Computed values

r²SCAN+rVV10 run on Hg3I (I4/mmm) finished: mean atomic volume = 31 Å3/atom
r²SCAN run on RhAgS2 (P-31m, trigonal) finished: magnetization M = 0.0 μB per atom
r²SCAN run on monoclinic strontium metaniobate finished: D_calc = 5.14 g/cm3, signed distance to the hull of all other phases (positive above) = -32 meV per atom, cohesive energy = 6.65 eV atom⁻¹; vs experiment: density 5.11 g/cm³ (monoclinic, 298 K)
r²SCAN, of the electrons alone, at long wavelengths run on InRbO2 (R-3m, rhombohedral) finished: refr. index = 1.936, birefringence Δn = 0.134
r²SCAN+rVV10 run on TaCsS3 (Cmc21, orthorhombic) finished: D_calc = 4.89 g/cm3, signed distance to the hull of all other phases (positive above) = -47 meV per atom, cohesive energy = 5.04 eV atom⁻¹
r²SCAN run on PdAsS (Pmn21, orthorhombic) finished: formation energy = -0.4 eV atom⁻¹
HSE run on Mg2SrAs2 (I4/mmm, tetragonal) finished: calculated E_gap = 1.0 eV
r²SCAN+rVV10 run on MoB2O6 (Cm, monoclinic) finished: lowest optic-mode frequency ω_opt,min = 119 cm⁻¹, max. Gamma-point phonon frequency (incl. LO/TO splitting) = 1489 cm⁻¹, total width of the hyperbolic bands = 587 cm⁻¹